{"formula": "amorphous In-Ga oxide (In:Ga = 1:1)", "case": "In atom (bonded to 5 O; 3.78 Å from the defect) at interstitial H (charge -1; as H on metal; nearest metals In at 1.7 Å, Ga at 2.7 Å, In at 2.8 Å, Ga at 2.8 Å and Ga at 3.4 Å)", "xc": "r²SCAN", "remark": "such values missed their lab check, which had only other elements; a learned potential made the glass; usually not the lowest form at this charge", "quadrupole coupling C_Q of ¹¹⁵In [MHz]": 143, "field-gradient asymmetry η": 0.65}
{"formula": "non-crystalline In-Zn oxide of metal composition In:Zn = 2:1", "case": "In atom (bonded to 6 O; to 5 O without the defect; 2.61 Å from the defect) at interstitial H (charge -1; as a hydroxyl; nearest metals In at 2.6 Å, In at 2.8 Å, In at 2.8 Å, In at 2.8 Å and In at 3.2 Å)", "xc": "LAK on r2SCAN geometries", "remark": "such values missed their lab check, which had only other elements; a learned potential made the glass; it may ionize in a larger cell; metals trap two of the electrons, and in HSE06 such forms are almost never as stable as charge +1; includes a lasting rearrangement of the glass", "quadrupole coupling C_Q of ¹¹⁵In [MHz]": 257}
{"formula": "non-crystalline In-Zn oxide of metal composition In:Zn = 1:2", "case": "In atom (bonded to 6 O; 2.53 Å from the defect) at interstitial H (charge +1; as a hydroxyl; nearest metals Zn at 2.3 Å, In at 2.5 Å, In at 2.6 Å, In at 2.8 Å and In at 2.9 Å)", "xc": "r²SCAN", "remark": "such values missed their lab check, which had only other elements; a learned potential made the glass", "quadrupole coupling C_Q of ¹¹⁵In [MHz]": -201, "field-gradient asymmetry η": 0.67}
{"formula": "amorphous In-Ga-Zn oxide (In:Ga:Zn = 2:3:1)", "case": "In atom (neighbours O at 2.13, 2.18, 2.22, 2.25 and 2.41 Å; H at 1.90 Å; nearest metal Zn at 3.20 Å; 1.9 Å from the defect) at interstitial H (charge -1; as H on metal; nearest metals In at 1.9 Å, In at 2.0 Å, Ga at 3.0 Å, Ga at 3.2 Å and In at 3.4 Å)", "xc": "r²SCAN", "remark": "such values missed their lab check, which had only other elements; a learned potential made the glass; the structure isn't a minimum in HSE06; usually not the lowest form at this charge", "quadrupole coupling C_Q of ¹¹⁵In [MHz]": -233, "field-gradient asymmetry η": 0.64}
{"formula": "non-crystalline In-Ga oxide of metal composition In:Ga = 2:1", "case": "In atom (bonded to 6 O; to 5 O without the defect; 2.65 Å from the defect) at interstitial H (charge +1; as a hydroxyl; nearest metals In at 2.5 Å, In at 2.6 Å, In at 2.8 Å, Ga at 2.9 Å and In at 3.0 Å)", "xc": "r²SCAN", "remark": "such values missed their lab check, which had only other elements; a learned potential made the glass; includes a lasting rearrangement of the glass", "quadrupole coupling C_Q of ¹¹⁵In [MHz]": -211, "field-gradient asymmetry η": 0.84}
{"formula": "non-crystalline In-Zn oxide of metal composition In:Zn = 5:1", "case": "In atom (bonded to 5 O at 2.09 to 2.39 Å), quenched structure 3, no defects", "xc": "HSE06 on r2SCAN geometries", "remark": "such values missed their lab check, which had only other elements; a learned potential made the glass", "quadrupole coupling C_Q of ¹¹⁵In [MHz]": -103}
{"formula": "amorphous In-Ga-Zn oxide (In:Ga:Zn = 1:2:1)", "case": "In atom (bonded to 5 O; 3.64 Å from the defect) at an O vacancy (charge +2; the missing O was bonded to 2 In and 1 Ga; nearest metals Ga at 2.4 Å, In at 2.4 Å, In at 2.4 Å, Zn at 3.0 Å and In at 3.6 Å)", "xc": "LAK on r2SCAN geometries", "remark": "such values missed their lab check, which had only other elements; a learned potential made the glass", "quadrupole coupling C_Q of ¹¹⁵In [MHz]": -181}
{"formula": "amorphous indium gallium zinc oxide with an atomic ratio of In:Ga:Zn = 3:2:1", "case": "In atom (bonded to 5 O; 3.61 Å from the defect) at an O vacancy holding one H (charge -1; as H on metal; the missing O was bonded to 1 In and 2 Ga; nearest metals Ga at 1.8 Å, In at 2.4 Å, Ga at 2.8 Å, In at 3.4 Å and Ga at 3.5 Å)", "xc": "r²SCAN", "remark": "such values missed their lab check, which had only other elements; a learned potential made the glass; it may ionize in a larger cell; metals trap two of the electrons, and in HSE06 such forms are almost never as stable as charge +1", "quadrupole coupling C_Q of ¹¹⁵In [MHz]": 190, "field-gradient asymmetry η": 0.75}
{"formula": "amorphous In-Zn oxide (In:Zn = 1:1)", "case": "In atom (bonded to 6 O; 3.76 Å from the defect) at an O vacancy (charge +2; the missing O was bonded to 2 In and 2 Zn; nearest metals Zn at 2.4 Å, In at 2.5 Å, Zn at 2.7 Å, In at 2.8 Å and Zn at 2.9 Å)", "xc": "LAK on r2SCAN geometries", "remark": "such values missed their lab check, which had only other elements; a learned potential made the glass; the sign means little, as η is near 1", "quadrupole coupling C_Q of ¹¹⁵In [MHz]": -180}
{"formula": "amorphous indium gallium zinc oxide with an atomic ratio of In:Ga:Zn = 3:1:1", "case": "In atom (neighbours O at 2.08, 2.15, 2.16, 2.23 and 2.30 Å; H at 1.97 Å; nearest metal Ga at 3.06 Å; 1.97 Å from the defect) at an O vacancy holding one H (charge +1; as H on metal; the missing O was bonded to 3 In; nearest metals In at 2.0 Å, In at 2.1 Å, In at 2.3 Å, Zn at 2.8 Å and Ga at 3.3 Å)", "xc": "r²SCAN", "remark": "such values missed their lab check, which had only other elements; a learned potential made the glass; includes a lasting rearrangement of the glass", "quadrupole coupling C_Q of ¹¹⁵In [MHz]": 129, "field-gradient asymmetry η": 0.38}
{"formula": "non-crystalline In-Ga oxide of metal composition In:Ga = 1:2", "case": "In atom (bonded to 6 O; 2.84 Å from the defect) at an O vacancy (charge +2; the missing O was bonded to 1 In and 3 Ga; nearest metals Ga at 1.8 Å, Ga at 2.3 Å, In at 2.8 Å, Ga at 3.2 Å and Ga at 3.5 Å)", "xc": "LAK on r2SCAN geometries", "remark": "such values missed their lab check, which had only other elements; a learned potential made the glass", "quadrupole coupling C_Q of ¹¹⁵In [MHz]": 313}
{"formula": "amorphous indium gallium zinc oxide with an atomic ratio of In:Ga:Zn = 5:1:3", "case": "In atom (bonded to 6 O at 2.10 to 2.39 Å), quenched structure 6, no defects", "xc": "r²SCAN", "remark": "such values missed their lab check, which had only other elements; a learned potential made the glass; the sign means little, as η is near 1", "quadrupole coupling C_Q of ¹¹⁵In [MHz]": -180, "field-gradient asymmetry η": 0.99}
{"formula": "amorphous In-Zn oxide (In:Zn = 1:3)", "case": "In atom (bonded to 5 O; 3.45 Å from the defect) at an O vacancy (charge +2; the missing O was bonded to 1 In and 2 Zn; nearest metals Zn at 2.2 Å, In at 2.2 Å, Zn at 2.2 Å, Zn at 2.5 Å and Zn at 2.8 Å)", "xc": "HSE06 on r2SCAN geometries", "remark": "such values missed their lab check, which had only other elements; a learned potential made the glass", "quadrupole coupling C_Q of ¹¹⁵In [MHz]": 300}
{"formula": "non-crystalline InGaZnO4 formed by cooling at 3 kelvin per picosecond", "case": "In atom (bonded to 5 O; 2.86 Å from the defect) at an O vacancy holding one H (charge -1; as H on metal; the missing O was bonded to 2 In and 2 Zn; nearest metals In at 1.7 Å, Zn at 1.9 Å, In at 2.1 Å, Zn at 2.4 Å and Ga at 3.4 Å)", "xc": "r²SCAN", "remark": "such values missed their lab check, which had only other elements; a learned potential made the glass; it may ionize in a larger cell; metals trap two of the electrons, and in HSE06 such forms are almost never as stable as charge +1", "quadrupole coupling C_Q of ¹¹⁵In [MHz]": -298, "field-gradient asymmetry η": 0.22}
{"formula": "amorphous In-Ga oxide (In:Ga = 3:1)", "case": "In atom (bonded to 5 O at 2.01 to 2.24 Å), defect-free, quenched sample 7", "xc": "HSE06 on r2SCAN geometries", "remark": "such values missed their lab check, which had only other elements; a learned potential made the glass; the sign means little, as η is near 1", "quadrupole coupling C_Q of ¹¹⁵In [MHz]": 277}
{"formula": "amorphous indium gallium zinc oxide with an atomic ratio of In:Ga:Zn = 10:1:1", "case": "In atom (with a share of the trapped electrons; neighbours O at 2.14, 2.15 and 2.26 Å; nearest metal In at 2.85 Å; 2.05 Å from the defect) at an O vacancy (charge 0; the missing O was bonded to 3 In and 1 Zn; nearest metals In at 2.1 Å, In at 2.1 Å, Zn at 2.6 Å, In at 2.9 Å and Zn at 3.7 Å)", "xc": "r²SCAN", "remark": "such values missed their lab check, which had only other elements; a learned potential made the glass; the sign means little, as η is near 1", "quadrupole coupling C_Q of ¹¹⁵In [MHz]": 347, "field-gradient asymmetry η": 0.89}
{"formula": "amorphous In2O3", "case": "In atom (with a share of the trapped electrons; neighbours O at 2.09, 2.13, 2.27 and 2.29 Å; nearest metal In at 2.82 Å; 2.5 Å from the defect) at interstitial H (charge -1; as a hydroxyl; nearest metals In at 2.5 Å, In at 2.6 Å, In at 2.8 Å, In at 2.9 Å and In at 3.3 Å)", "xc": "HSE06 on r2SCAN geometries", "remark": "such values missed their lab check, which had only other elements; a learned potential made the glass; it may ionize in a larger cell; metals trap two of the electrons, and in HSE06 such forms are almost never as stable as charge +1", "quadrupole coupling C_Q of ¹¹⁵In [MHz]": 158, "field-gradient asymmetry η": 0.69}
{"formula": "amorphous In-Ga-Zn oxide (In:Ga:Zn = 4:1:1)", "case": "In atom (bonded to 6 O; 2.48 Å from the defect) at interstitial H (charge -1; as a hydroxyl; nearest metals Zn at 2.5 Å, In at 2.5 Å, In at 2.7 Å, In at 2.8 Å and In at 3.0 Å)", "xc": "r²SCAN", "remark": "such values missed their lab check, which had only other elements; a learned potential made the glass; metals trap two of the electrons, and in HSE06 such forms are almost never as stable as charge +1; includes a lasting rearrangement of the glass", "quadrupole coupling C_Q of ¹¹⁵In [MHz]": -281, "field-gradient asymmetry η": 0.43}
{"formula": "amorphous indium gallium zinc oxide with an atomic ratio of In:Ga:Zn = 3:1:2", "case": "In atom (bonded to 5 O; 2.78 Å from the defect) at interstitial H (charge +1; as a hydroxyl; nearest metals Zn at 2.5 Å, In at 2.5 Å, In at 2.8 Å, In at 2.9 Å and Ga at 2.9 Å)", "xc": "HSE06 on r2SCAN geometries", "remark": "such values missed their lab check, which had only other elements; a learned potential made the glass", "quadrupole coupling C_Q of ¹¹⁵In [MHz]": 111}
{"formula": "amorphous indium gallium zinc oxide with an atomic ratio of In:Ga:Zn = 2:1:2", "case": "In atom (bonded to 5 O; to 6 O without the defect; 2.17 Å from the defect) at an O vacancy (charge +2; the missing O was bonded to 2 In and 1 Zn; nearest metals In at 2.2 Å, In at 2.3 Å, Zn at 2.5 Å, Zn at 2.9 Å and Ga at 3.5 Å)", "xc": "LAK on r2SCAN geometries", "remark": "such values missed their lab check, which had only other elements; a learned potential made the glass", "quadrupole coupling C_Q of ¹¹⁵In [MHz]": 220}
{"formula": "amorphous indium gallium zinc oxide with an atomic ratio of In:Ga:Zn = 2:1:3", "case": "In atom (neighbours O at 2.12, 2.12, 2.15, 2.15, 2.20 and 2.30 Å; nearest metal Zn at 3.02 Å; 2.78 Å from the defect) at interstitial H (charge +1; as a hydroxyl; nearest metals In at 2.5 Å, Zn at 2.6 Å, In at 2.6 Å, Zn at 2.7 Å and Zn at 2.8 Å)", "xc": "r²SCAN", "remark": "such values missed their lab check, which had only other elements; a learned potential made the glass", "quadrupole coupling C_Q of ¹¹⁵In [MHz]": -105, "field-gradient asymmetry η": 0.71}